Computed values

* KNaTl2Si2 (P4mm): r2SCAN (remark: doubtful) density of states within about 0.2 eV of the Fermi level 0.251 states/eV per atom
* Hf3VN4 (Pmmm): PBEsol lowest optical phonon at the zone centre (negative if imaginary) 109.2 cm⁻¹
* In4P2AsSb (I-42m): PET-OMAD-S (machine-learned potential) bulk modulus 54 GPa
* trigonal CaMg2Sb2 (#164), +1.5% uniaxial strain parallel to [11-20]: BLYP calculated band gap 1.02 eV
* orthorhombic Y2ZrO5 (#63): PBEsol bulk modulus 158 GPa
* rhombohedral CdMn2SnO6 (#146): r2SCAN (remark: without LO-TO splitting) highest zone-center phonon 602 cm⁻¹
* Ca3La3Rh3Pd2Pt (C2): PBEsol (remark: doubtful: it relaxed to a cell whose proportions differ from the given one's by over 8%) formation energy -0.66 eV per atom
* trigonal Ca2AuZn6 (#164): r2SCAN (remark: doubtful) density of states within about 0.2 eV of the Fermi level 0.420 states/eV per atom
* cubic Hf3TiC4 (#221): LDA calculated band gap 0.00 eV
* GaAl2BSb4 (Amm2): LAK (remark: doubtful: it includes the strain energy of another functional's geometry) formation energy 0.03 eV per atom
* orthorhombic Ge2Si3 (#44): r2SCAN calculated smallest direct gap 0.596 eV
* RhAu (Fddd): r2SCAN (remark: doubtful) volume 15.7 Å³ per atom
* K3Br2ClF6 (C2/m): r2SCAN volume 23.5 Å³ per atom
* orthorhombic NbVB2 (#26): LDA volume 10.0 Å³ per atom
* hexagonal HfMoS2Te2 (#187): r2SCAN+rVV10 volume 23.8 Å³ per atom
* cubic Al3BN4 (#215), +1% equibiaxial strain in (110): r2SCAN lowest optical phonon at the zone centre (negative if imaginary) 346.8 cm⁻¹, mean electronic relative permittivity 4.515, long-wavelength refractive index (mean over directions) 2.125
* tetragonal Ti2ZrNi4Sb4 (#121): r2SCAN volume 18.9 Å³ per atom
* Y6AlGaN2 (Fm-3m): r2SCAN volume 21.5 Å³ per atom
* orthorhombic Ba2Sr2ZnCd (#38): HSE06 formation energy -0.17 eV per atom
* Ru2Ga3 (I4/mmm): PBEsol volume 13.7 Å³ per atom
* MgZnTe2 (P-4m2), -2.25% biaxial strain in the (001) plane: r2SCAN (remark: without LO-TO splitting) highest zone-center phonon 313 cm⁻¹
* InB4NAs4 (R3m), +2.4% biaxial strain in the (10-10) plane, other dimensions held: PBEsol energy relative to the unstrained cell 16.36 meV/atom, mean in-plane stress, positive in tension 7.323 GPa
* tetragonal HfSiO4 (hafnium orthosilicate) (#141), strained +4.5% in shear between [110] and [001]: r2SCAN mean distance to the nearest neighbour 1.699 Å, shortest distance from O to its first shell of neighbours 1.616 Å, longest distance from O to its first shell of neighbours 1.631 Å
* cubic AgIn2 (#225): LDA density of states within about 0.2 eV of the Fermi level 0.343 states/eV per atom, mean Fermi velocity 12.77 10⁵ m/s